Calculated properties

Compound	Space group	System	Theory	Remark	Result
CrB-type vanadium monoboride	Cmcm, No. 63	-	r2SCAN (VASP)	not checked against measurements	ρλ along the a axis at constant λ 17.9 ×10⁻¹⁶ Ω m²; b-axis ρ₀λ figure of merit in the constant-mean-free-path approximation 11.8 ×10⁻¹⁶ Ω m²; resistivity–mean free path product for transport along c, constant-λ approximation 11.8 ×10⁻¹⁶ Ω m²; direction-averaged ρ₀λ product (constant mean free path approximation) 13.3 ×10⁻¹⁶ Ω m²
strontium digermanide (SrGe₂)	P-3m1, No. 164	r2SCAN structure	LAK	-	ρλ along the a axis at constant λ 105 ×10⁻¹⁶ Ω m²; resistivity–mean free path product for transport along c, constant-λ approximation 282 ×10⁻¹⁶ Ω m²; resistivity-mean free path product ρλ in the constant-λ approximation (from the orientationally averaged conductivity) 133 ×10⁻¹⁶ Ω m²
Nb₄B₃C₂	Cmcm, No. 63	r2SCAN structure, axes c < a < b	r2SCAN+SOC	-	ρλ along the a axis at constant λ 16.5 ×10⁻¹⁶ Ω m²; b-axis ρ₀λ figure of merit in the constant-mean-free-path approximation 63.5 ×10⁻¹⁶ Ω m²; resistivity–mean free path product for transport along c, constant-λ approximation 15.7 ×10⁻¹⁶ Ω m²; resistivity-mean free path product ρλ in the constant-λ approximation (from the orientationally averaged conductivity) 21.4 ×10⁻¹⁶ Ω m²
ZrMoSi	Pnma, No. 62	r2SCAN structure, axes b < a < c	r2SCAN+SOC	-	ρλ along the a axis at constant λ 18.7 ×10⁻¹⁶ Ω m²; b-axis ρ₀λ figure of merit in the constant-mean-free-path approximation 28.0 ×10⁻¹⁶ Ω m²; resistivity–mean free path product for transport along c, constant-λ approximation 22.2 ×10⁻¹⁶ Ω m²; resistivity-mean free path product ρλ in the constant-λ approximation (from the orientationally averaged conductivity) 22.4 ×10⁻¹⁶ Ω m²
HfRuP	P-62m	-	r2SCAN+SOC	not checked against measurements; the phonons aren't converged; the lattice has imaginary phonons at 295 K in one or more functionals	ρλ along the a axis at constant λ 34.2 ×10⁻¹⁶ Ω m²; resistivity–mean free path product for transport along c, constant-λ approximation 8.10 ×10⁻¹⁶ Ω m²; direction-averaged ρ₀λ product (constant mean free path approximation) 16.5 ×10⁻¹⁶ Ω m²
ReGa3	P42/mnm	r2SCAN structure	r2SCAN	-	ρλ along the a axis at constant λ 32.0 ×10⁻¹⁶ Ω m²; resistivity–mean free path product for transport along c, constant-λ approximation 30.7 ×10⁻¹⁶ Ω m²; resistivity-mean free path product ρλ in the constant-λ approximation (from the orientationally averaged conductivity) 31.5 ×10⁻¹⁶ Ω m²
Hf₂GaSb₃	P-4m2, No. 115	r2SCAN structure	LAK	-	ρλ along the a axis at constant λ 15.2 ×10⁻¹⁶ Ω m²; resistivity–mean free path product for transport along c, constant-λ approximation 73.8 ×10⁻¹⁶ Ω m²; resistivity-mean free path product ρλ in the constant-λ approximation (from the orientationally averaged conductivity) 20.7 ×10⁻¹⁶ Ω m²
MgCu₄In	F-43m, No. 216	-	RPBE	not checked against measurements	ρ₀ × λ, isotropic constant electron mean free path 8.69 ×10⁻¹⁶ Ω m²